First-principles data

a shorted capacitor of polar (Pca21) Hf0.5Zr0.5O2 (001) between W(110) electrodes, 8 cation planes thick, ordered alloy, bcc W strained to fit the film, abrupt single-domain model, polarization counted from cubic fluorite, with 1/2 O added and 1/2 H added for each outermost cation at its top interface, polarized toward the top interface by PBEsol with a finer k-mesh on r²SCAN+rVV10 geometries (remark: the same calculation in HSE06 missed its lab check) => electron injection barrier at the electrode from which the polarization points away 1.32 eV, electron injection barrier at the electrode to which the polarization points 1.40 eV, EF − EV at the interface that the polarisation points away from 2.72 eV, hole barrier Φh at the interface with positive bound polarization charge 2.65 eV
NiSi2(001)/Pca2_1-HfO2(001)/NiSi2(001) junction in short circuit with Si termination of both electrodes, monodomain ferroelectric 8 cation layers thick, NiSi2 (CaF2 structure) constrained to its in-plane lattice, abrupt interfaces, polarization with respect to Fm-3m fluorite by PBEsol on r²SCAN+rVV10 geometries (remark: the same calculation in HSE06 missed its lab check; the electrode is strained by up to 6.7%; an electrode reconstructed) => electron injection barrier at the electrode from which the polarization points away 1.52 eV, electron injection barrier at the electrode to which the polarization points 1.35 eV, EF − EV at the interface that the polarisation points away from 2.83 eV, hole barrier Φh at the interface with positive bound polarization charge 3.01 eV
capacitor at V = 0 (film: wurtzite Al0.75Sc0.25N (0001), both electrodes: TaC (111) with Ta termination), 8-cation-plane alloy slab with ordered zigzag chains of the minor cation, TaC in the NaCl structure epitaxially strained to the slab, atomically abrupt contacts, no domain walls by PBEsol on r²SCAN+rVV10 geometries (remark: the same calculation in HSE06 missed its lab check) => electron injection barrier at the electrode from which the polarization points away 1.39 eV, electron injection barrier at the electrode to which the polarization points 0.56 eV, EF − EV at the interface that the polarisation points away from 2.05 eV, hole barrier Φh at the interface with positive bound polarization charge 2.89 eV
orthorhombic (Pca2_1) Hf0.5Zr0.5O2(001) ferroelectric capacitor with O-terminated IrO2(100) electrodes at zero bias, 8 cation planes thick, ordered alloy, rutile IrO2 strained to fit the film, abrupt single-domain model, polarization counted from cubic fluorite by PBEsol with a finer k-mesh on r²SCAN+rVV10 geometries (remark: the same calculation in HSE06 missed its lab check; the film became distorted at an interface) => electron injection barrier at the electrode from which the polarization points away 3.05 eV, electron injection barrier at the electrode to which the polarization points 1.44 eV, EF − EV at the interface that the polarisation points away from 0.97 eV, hole barrier Φh at the interface with positive bound polarization charge 2.59 eV
a shorted capacitor of tetragonal (P4mm) PbTiO3 (001) between Pt(001) electrodes, 17 cation planes thick, ending in TiO2, fcc Pt strained to fit the film, abrupt single-domain model, with Sn in place of all the outermost cations at its top interface, polarized toward the top interface by PBEsol on r²SCAN+rVV10 geometries (remark: the same calculation in HSE06 missed its lab check; carriers spilled into the film in r2SCAN+rVV10, so barriers and fields reflect a pinned band edge, not the interface) => electron injection barrier at the electrode from which the polarization points away 1.01 eV, electron injection barrier at the electrode to which the polarization points 2.13 eV, EF − EV at the interface that the polarisation points away from 0.74 eV, hole barrier Φh at the interface with positive bound polarization charge -0.39 eV
(001)-oriented ferroelectric PbTiO3 film (P4mm) sandwiched between short-circuited TiN(001) electrodes, 16 cation planes thick, ending in TiO2 below and PbO above, rock-salt TiN strained to fit the film, abrupt single-domain model, polarized away from the top interface by r²SCAN+rVV10 (remark: the same calculation in HSE06 missed its lab check; the electrode is strained by up to 8.1%; sensitive to the k-mesh; carriers spilled into the film in r2SCAN+rVV10, so barriers and fields reflect a pinned band edge, not the interface) => electron injection barrier at the electrode from which the polarization points away -0.11 eV, electron injection barrier at the electrode to which the polarization points -0.30 eV, EF − EV at the interface that the polarisation points away from 2.10 eV, hole barrier Φh at the interface with positive bound polarization charge 2.29 eV
FE Hf0.5Zr0.5O2(001) (Pca2_1) between (001)-oriented molybdenum plates with no voltage across them, single-domain cation-ordered film of 8 cation layers, sharp interfaces, bcc Mo electrodes strained to the film lattice, P relative to cubic fluorite by HSE06 band edges on the r²SCAN+rVV10 line-up (remark: this method missed its lab check; the electrode is strained by up to 5.6%) => electron injection barrier at the electrode from which the polarization points away 1.91 eV, electron injection barrier at the electrode to which the polarization points 2.18 eV, EF − EV at the interface that the polarisation points away from 3.85 eV, hole barrier Φh at the interface with positive bound polarization charge 3.58 eV
a shorted capacitor of wurtzite Al0.67Sc0.33N (0001) between Ir-ended IrAl(001) electrodes, 8 cation planes thick, ordered alloy with zigzag chains of the rarer cation, CsCl-type IrAl strained to fit the film, abrupt single-domain model by PBEsol with a finer k-mesh on r²SCAN+rVV10 geometries (remark: the same calculation in HSE06 missed its lab check; the electrode is strained by up to 5.7%) => electron injection barrier at the electrode from which the polarization points away 1.43 eV, electron injection barrier at the electrode to which the polarization points 1.00 eV, EF − EV at the interface that the polarisation points away from 1.26 eV, hole barrier Φh at the interface with positive bound polarization charge 1.69 eV
NiAl(110)/Pca2_1-ZrO2(001)/NiAl(110) heterostructure under short-circuit boundary conditions, 8 cation layers thick, CsCl-type NiAl strained to match the film, abrupt interfaces, single domain, polarization referenced to cubic fluorite by HSE06 band edges on the r²SCAN+rVV10 line-up (remark: this method missed its lab check; the electrode is strained by up to 7.8%; an electrode reconstructed) => electron injection barrier at the electrode from which the polarization points away 1.87 eV, electron injection barrier at the electrode to which the polarization points 1.47 eV, EF − EV at the interface that the polarisation points away from 3.69 eV, hole barrier Φh at the interface with positive bound polarization charge 4.10 eV
tetragonal-phase (P4mm) PbTiO3(001) with SrO-terminated SrRuO3(001) top and bottom contacts shorted together, 17 cation planes thick, ending in TiO2, cubic perovskite SrRuO3 strained to fit the film, abrupt single-domain model, with Al in place of all the outermost cations at its top interface, polarized toward the top interface by PBEsol with a finer k-mesh on r²SCAN+rVV10 geometries (remark: the same calculation in HSE06 missed its lab check; carriers spilled into the film in r2SCAN+rVV10, so barriers and fields reflect a pinned band edge, not the interface) => electron injection barrier at the electrode from which the polarization points away 1.67 eV, electron injection barrier at the electrode to which the polarization points 0.76 eV, EF − EV at the interface that the polarisation points away from 0.00 eV, hole barrier Φh at the interface with positive bound polarization charge 0.91 eV
capacitor at V = 0 (film: wurtzite Al0.67Sc0.33N (0001), both electrodes: TiN (111) with Ti termination), 10-cation-plane alloy slab with ordered zigzag chains of the minor cation, TiN in the NaCl structure epitaxially strained to the slab, atomically abrupt contacts, no domain walls by r²SCAN+rVV10 (remark: the same calculation in HSE06 missed its lab check; the electrode is strained by up to 5.6%) => electron injection barrier at the electrode from which the polarization points away 0.70 eV, electron injection barrier at the electrode to which the polarization points 1.79 eV, EF − EV at the interface that the polarisation points away from 2.68 eV, hole barrier Φh at the interface with positive bound polarization charge 1.59 eV
CoSi2(001)/Pca2_1-Hf0.5Zr0.5O2(001)/CoSi2(001) junction in short circuit with Si termination of both electrodes, ordered alloy slab spanning 10 cation planes, fluorite-phase CoSi2 constrained to the film's in-plane lattice, one domain, abrupt interfaces, polarization defined against cubic fluorite by PBEsol on r²SCAN+rVV10 geometries (remark: the same calculation in HSE06 missed its lab check; the electrode is strained by up to 5.1%) => electron injection barrier at the electrode from which the polarization points away 1.29 eV, electron injection barrier at the electrode to which the polarization points 1.26 eV, EF − EV at the interface that the polarisation points away from 2.73 eV, hole barrier Φh at the interface with positive bound polarization charge 2.75 eV
a shorted capacitor of wurtzite AlN (0001) between Pt(111) electrodes, 16 cation planes thick, fcc Pt strained to fit the film, abrupt single-domain model by LDA on r²SCAN+rVV10 geometries (remark: the same calculation in HSE06 missed its lab check; an electrode reconstructed) => electron injection barrier at the electrode from which the polarization points away 3.09 eV, electron injection barrier at the electrode to which the polarization points 3.04 eV, EF − EV at the interface that the polarisation points away from 1.23 eV, hole barrier Φh at the interface with positive bound polarization charge 1.28 eV
short-circuited Ir(001)/PbTiO3(001)/Ir(001) capacitor with a tetragonal P4mm film, 17 cation planes thick, ending in PbO, fcc Ir strained to fit the film, abrupt single-domain model by TASK on r²SCAN+rVV10 geometries (remark: the same calculation in HSE06 missed its lab check) => electron injection barrier at the electrode from which the polarization points away 1.03 eV, electron injection barrier at the electrode to which the polarization points 1.19 eV, EF − EV at the interface that the polarisation points away from 1.54 eV, hole barrier Φh at the interface with positive bound polarization charge 1.37 eV
short-circuited capacitor of tetragonal P4mm KNbO3(001) with Ni-terminated NiAl(001) electrodes, thickness 17 cation planes, terminated by KO, NiAl in the CsCl structure strained to match the ferroelectric, abrupt junctions, single-domain state by spin-polarized r²SCAN+rVV10 on geometries relaxed without spin (remark: the same calculation in HSE06 missed its lab check; a band edge is near the Fermi level in r2SCAN+rVV10, so carriers may spill into the film) => electron injection barrier at the electrode from which the polarization points away 0.97 eV, electron injection barrier at the electrode to which the polarization points 0.11 eV, EF − EV at the interface that the polarisation points away from 1.00 eV, hole barrier Φh at the interface with positive bound polarization charge 1.87 eV
capacitor at V = 0 (film: wurtzite AlN (0001), both electrodes: IrO2 (100) with O termination), single-domain film, 8 cation layers, strained rutile IrO2 contacts lattice-matched to the film by TASK on r²SCAN+rVV10 geometries (remark: the same calculation in HSE06 missed its lab check; an electrode reconstructed; an interface reacted) => electron injection barrier at the electrode from which the polarization points away 4.50 eV, electron injection barrier at the electrode to which the polarization points 4.21 eV, EF − EV at the interface that the polarisation points away from 1.50 eV, hole barrier Φh at the interface with positive bound polarization charge 1.79 eV
a shorted capacitor of wurtzite Al0.67Sc0.33N (0001) between Au(111) electrodes, 8 cation planes thick, ordered alloy with zigzag chains of the rarer cation, fcc Au strained to fit the film, abrupt single-domain model by LDA on r²SCAN+rVV10 geometries (remark: the same calculation in HSE06 missed its lab check; an electrode reconstructed) => electron injection barrier at the electrode from which the polarization points away 1.75 eV, electron injection barrier at the electrode to which the polarization points 1.11 eV, EF − EV at the interface that the polarisation points away from 0.78 eV, hole barrier Φh at the interface with positive bound polarization charge 1.42 eV
NiSi2(001)/Pca2_1-ZrO2(001)/NiSi2(001) junction in short circuit with Ni termination of both electrodes, monodomain ferroelectric 8 cation layers thick, NiSi2 (CaF2 structure) constrained to its in-plane lattice, abrupt interfaces, polarization with respect to Fm-3m fluorite by r²SCAN+rVV10 (remark: the same calculation in HSE06 missed its lab check; the electrode is strained by up to 5.8%) => electron injection barrier at the electrode from which the polarization points away 2.40 eV, electron injection barrier at the electrode to which the polarization points 2.53 eV, EF − EV at the interface that the polarisation points away from 1.98 eV, hole barrier Φh at the interface with positive bound polarization charge 1.85 eV
a shorted capacitor of polar (Pca21) HfO2 (111) between Al(111) electrodes, 6 cation planes thick, fcc Al strained to fit the film, abrupt single-domain model, polarization counted from cubic fluorite by RPBE on r²SCAN+rVV10 geometries (remark: the same calculation in HSE06 missed its lab check) => electron injection barrier at the electrode from which the polarization points away 1.20 eV, electron injection barrier at the electrode to which the polarization points 1.36 eV, EF − EV at the interface that the polarisation points away from 3.35 eV, hole barrier Φh at the interface with positive bound polarization charge 3.20 eV
wurtzite Al0.75Sc0.25N(0001) film sandwiched between two W(110) electrodes under short-circuit boundary conditions, monodomain layer 8 cation planes thick, lower-fraction cation ordered into zigzag chains, abrupt junctions, bcc W strained to be commensurate with the layer by PBEsol with a finer k-mesh on r²SCAN+rVV10 geometries (remark: the same calculation in HSE06 missed its lab check; the electrode is strained by up to 6.7%) => electron injection barrier at the electrode from which the polarization points away 1.15 eV, electron injection barrier at the electrode to which the polarization points 1.94 eV, EF − EV at the interface that the polarisation points away from 2.53 eV, hole barrier Φh at the interface with positive bound polarization charge 1.74 eV
a shorted capacitor of polar (Pca21) Hf0.5Zr0.5O2 (001) between Zr-ended ZrN(111) electrodes, 8 cation planes thick, ordered alloy, rock-salt ZrN strained to fit the film, abrupt single-domain model, polarization counted from cubic fluorite by LDA on r²SCAN+rVV10 geometries (remark: the same calculation in HSE06 missed its lab check; the electrode is strained by up to 6.7%; a band edge is near the Fermi level in r2SCAN+rVV10, so carriers may spill into the film) => electron injection barrier at the electrode from which the polarization points away 0.69 eV, electron injection barrier at the electrode to which the polarization points 0.19 eV, EF − EV at the interface that the polarisation points away from 3.27 eV, hole barrier Φh at the interface with positive bound polarization charge 3.77 eV
a shorted capacitor of tetragonal (P4mm) KNbO3 (001) between Pd(001) electrodes, 16 cation planes thick, ending in NbO2 below and KO above, fcc Pd strained to fit the film, abrupt single-domain model, polarized toward the top interface by PBEsol with a finer k-mesh on r²SCAN+rVV10 geometries (remark: the same calculation in HSE06 missed its lab check; carriers spilled into the film in r2SCAN+rVV10, so barriers and fields reflect a pinned band edge, not the interface) => electron injection barrier at the electrode from which the polarization points away -0.12 eV, electron injection barrier at the electrode to which the polarization points 0.31 eV, EF − EV at the interface that the polarisation points away from 1.67 eV, hole barrier Φh at the interface with positive bound polarization charge 1.24 eV
a shorted capacitor of wurtzite GaN (0001) between N-ended NbN(111) electrodes, 8 cation planes thick, rock-salt NbN strained to fit the film, abrupt single-domain model by PBEsol on r²SCAN+rVV10 geometries (remark: the same calculation in HSE06 missed its lab check; in GaN, electron barriers came out too high and hole barriers too low) => electron injection barrier at the electrode from which the polarization points away 1.23 eV, electron injection barrier at the electrode to which the polarization points 0.89 eV, EF − EV at the interface that the polarisation points away from 0.69 eV, hole barrier Φh at the interface with positive bound polarization charge 1.04 eV
a shorted capacitor of tetragonal (P4mm) PbTiO3 (001) between V(001) electrodes, 17 cation planes thick, ending in TiO2, bcc V strained to fit the film, abrupt single-domain model by LDA on r²SCAN+rVV10 geometries (remark: the same calculation in HSE06 missed its lab check; the electrode is strained by up to 7.9%; sensitive to the k-mesh; carriers spilled into the film in r2SCAN+rVV10, so barriers and fields reflect a pinned band edge, not the interface) => electron injection barrier at the electrode from which the polarization points away -0.02 eV, electron injection barrier at the electrode to which the polarization points -0.34 eV, EF − EV at the interface that the polarisation points away from 1.61 eV, hole barrier Φh at the interface with positive bound polarization charge 1.92 eV
tetragonal-phase (P4mm) PbTiO3(001) with MoO2-terminated SrMoO3(001) top and bottom contacts shorted together, 17-cation-layer film, PbO termination, SrMoO3 (cubic perovskite) strained to the film lattice, abrupt monodomain model by TASK on r²SCAN+rVV10 geometries (remark: the same calculation in HSE06 missed its lab check; sensitive to the k-mesh; carriers spilled into the film in r2SCAN+rVV10, so barriers and fields reflect a pinned band edge, not the interface) => electron injection barrier at the electrode from which the polarization points away 0.40 eV, electron injection barrier at the electrode to which the polarization points -0.59 eV, EF − EV at the interface that the polarisation points away from 2.10 eV, hole barrier Φh at the interface with positive bound polarization charge 3.09 eV
a shorted capacitor of wurtzite Al0.67Sc0.33N (0001) on Ti-ended TiN(111) and under Ru(0001), 8 cation planes thick, ordered alloy with zigzag chains of the rarer cation, rock-salt TiN and hcp Ru strained to fit the film, abrupt single-domain model, polarized away from the top interface by PBEsol on r²SCAN+rVV10 geometries (remark: the same calculation in HSE06 missed its lab check; the bottom electrode is strained by up to 5.6%) => electron injection barrier at the electrode from which the polarization points away 1.32 eV, electron injection barrier at the electrode to which the polarization points 1.42 eV, EF − EV at the interface that the polarisation points away from 1.52 eV, hole barrier Φh at the interface with positive bound polarization charge 1.42 eV
wurtzite Al0.67Sc0.33N(0001) film sandwiched between two Mo(110) electrodes under short-circuit boundary conditions, monodomain layer 8 cation planes thick, lower-fraction cation ordered into zigzag chains, abrupt junctions, bcc Mo strained to be commensurate with the layer by HSE06 band edges on the r²SCAN+rVV10 line-up (remark: this method missed its lab check) => electron injection barrier at the electrode from which the polarization points away 1.40 eV, electron injection barrier at the electrode to which the polarization points 1.77 eV, EF − EV at the interface that the polarisation points away from 2.86 eV, hole barrier Φh at the interface with positive bound polarization charge 2.49 eV
wurtzite GaN(0001) film sandwiched between two Pt(111) electrodes under short-circuit boundary conditions, single-domain film of 8 cation layers, abrupt interfaces, fcc-Pt coherently strained to the film by PBEsol on r²SCAN+rVV10 geometries (remark: the same calculation in HSE06 missed its lab check; in GaN, electron barriers came out too high and hole barriers too low) => electron injection barrier at the electrode from which the polarization points away 1.14 eV, electron injection barrier at the electrode to which the polarization points 1.22 eV, EF − EV at the interface that the polarisation points away from 0.77 eV, hole barrier Φh at the interface with positive bound polarization charge 0.69 eV
a shorted capacitor of polar (Pca21) ZrO2 (001) between Hf-ended HfN(111) electrodes, 8 cation planes thick, rock-salt HfN strained to fit the film, abrupt single-domain model, polarization counted from cubic fluorite by spin-polarized r²SCAN+rVV10 on geometries relaxed without spin (remark: the same calculation in HSE06 missed its lab check; a band edge is near the Fermi level in r2SCAN+rVV10, so carriers may spill into the film) => electron injection barrier at the electrode from which the polarization points away 0.89 eV, electron injection barrier at the electrode to which the polarization points 0.17 eV, EF − EV at the interface that the polarisation points away from 3.54 eV, hole barrier Φh at the interface with positive bound polarization charge 4.25 eV
wurtzite Al0.67Sc0.33N(0001) film sandwiched between two Al(111) electrodes under short-circuit boundary conditions, 8 cation planes thick, ordered alloy with zigzag chains of the rarer cation, fcc Al strained to fit the film, abrupt single-domain model, with 1 N added for each outermost cation at its top interface, polarized away from the top interface by RPBE on r²SCAN+rVV10 geometries (remark: the same calculation in HSE06 missed its lab check; an electrode reconstructed) => electron injection barrier at the electrode from which the polarization points away 1.35 eV, electron injection barrier at the electrode to which the polarization points 0.88 eV, EF − EV at the interface that the polarisation points away from 1.45 eV, hole barrier Φh at the interface with positive bound polarization charge 1.92 eV
a shorted capacitor of wurtzite Zn0.67Mg0.33O (0001) between Nb-ended NbN(111) electrodes, 8 cation planes thick, ordered alloy with zigzag chains of the rarer cation, rock-salt NbN strained to fit the film, single domain by LDA on r²SCAN+rVV10 geometries (remark: the same calculation in HSE06 missed its lab check; an interface reacted; carriers spilled into the film in r2SCAN+rVV10, so barriers and fields reflect a pinned band edge, not the interface) => electron injection barrier at the electrode from which the polarization points away -0.21 eV, electron injection barrier at the electrode to which the polarization points -0.87 eV, EF − EV at the interface that the polarisation points away from 1.90 eV, hole barrier Φh at the interface with positive bound polarization charge 2.55 eV
orthorhombic (Pca2_1) ZrO2(001) ferroelectric capacitor with W-terminated WN(0001) electrodes at zero bias, 8 cation layers thick, NiAs-type WN strained to match the film, abrupt interfaces, single domain, polarization referenced to cubic fluorite by PBEsol in Quantum ESPRESSO on r²SCAN+rVV10 geometries (remark: the same calculation in HSE06 missed its lab check; the electrode is strained by up to 6.8%) => electron injection barrier at the electrode from which the polarization points away 1.69 eV, electron injection barrier at the electrode to which the polarization points 1.67 eV, EF − EV at the interface that the polarisation points away from 2.19 eV, hole barrier Φh at the interface with positive bound polarization charge 2.21 eV